First-principles data

| compound | symmetry | system | method | remark | result |
|---|---|---|---|---|---|
| FeSi-type RuSi | P213 | neutral Si-on-Ru antisite, 32-atom cell | DFT-PBE | doubtful | net spin moment of the cell 0.449 μB; largest spin moment on one atom 0.046 μB |
| ordered In0.5Ga0.5Se | R3m, no. 160 | free-standing 2D crystal, 2 layers | HSE06@PBE | doubtful | ionization potential 6.08 eV |
| Ta3CN2 | Ama2 | (010) surface, 4.5 Å film | PET-OMat-S (machine-learned potential) | - | surface energy 2.99 J/m2 |
| Ge9Si7 | Pm | neutral Ge vacancy (site 5 of 9), 32-atom cell | DFT-PBE | - | theoretical gap between filled and empty levels 0.000 eV |
| HfWTi2O8 | Cmm2, no. 35 | V_{Ti}⁰ (site 2 of 2), 24-atom cell | DFT-PBEsol | - | mean outward shift of the defect site's first shell of neighbours 0.158 Å; largest shift of a host atom 0.247 Å |
| α-cristobalite GeO2(100) surface | P4_12_12, no. 92 | 5.0 Å film | DFT-PBE | - | ionization potential 8.39 eV |
| TiCrP | P-62m, no. 189 | - | WC+SOC | - | density of states within about 0.4 eV of the Fermi level 0.606 states/eV per atom |
| AuInO2 | R-3m, no. 166 | - | AM05 | - | density of states within about 0.4 eV of the Fermi level 0.174 states/eV per atom |
| Ge4H | - | free-standing 2D crystal | rSCAN | - | ionization potential 4.62 eV |
| InGaSc2O6 | Cm | - | revPBE | - | formation energy -2.46 eV/atom |
| YSb | - | (001) film, about 9 Å thick | DFT-PBEsol | - | density of states within about 0.2 eV of the Fermi level 0.133 states/eV per atom |
| ordered GeS0.4Te0.6 | Cm, no. 8 | - | mBJ | - | theoretical widest gap near the Fermi level 0.606 eV; theoretical gap between filled and empty levels 0.606 eV |
| BaSi(100) surface | Cmcm, no. 63 | 9.9 Å film | r²SCAN+D3(BJ) | - | work function 2.79 eV |
| NiS2(001) surface | Pnma, no. 62 | 8.3 Å film | WC | - | density of states within about 0.2 eV of the Fermi level 0.677 states/eV per atom |
| WS2 | - | W_{S}⁰ in a sheet, 36-atom cell | DFT-PBE | - | net spin moment of the cell 2 μB; largest spin moment on one atom 1.202 μB |
| double perovskite Rb2AgSbCl6 | - | - | DFT-PBEsol | - | volume 29.0 Å³/atom |